DFT results

BaP2Pd2 (P4/mmm) by r2SCAN meta-GGA → solar absorption efficiency of a flat surface 54 %, negative of the ratio of the real to the imaginary part of the permittivity at 532 nm 0.00, R(532 nm) 31 %, T_vis (daylight, 10 nm thick film) 52 %, reflectivity difference ΔR between polarisations at λ = 532 nm 0 points, plasma frequency anisotropy ωp,mid/ωp,max along the principal axes 1
N2SrTi (P4/nmm) by r2SCAN meta-GGA → energy separation to the next band at the valence band maximum 0.00 eV, minimum vertical separation between the two lowest conduction bands near the CBM 1.65 eV, smallest energy separation to the next band among states near the valence band maximum 0.00 eV
RbPb4Bi3 (R-3m) by r2SCAN meta-GGA → crystallographic density Dx 8.85 g/cc, formation energy with respect to competing phases 73 meV per atom, E_coh per atom 2.43 eV atom⁻¹, Fermi-level density of states 0.58 per eV per atom
Rb3As (P63/mmc) by r2SCAN meta-GGA → crystallographic density Dx 3.20 g/cc, formation energy with respect to competing phases -74 meV per atom, E_coh per atom 1.68 eV atom⁻¹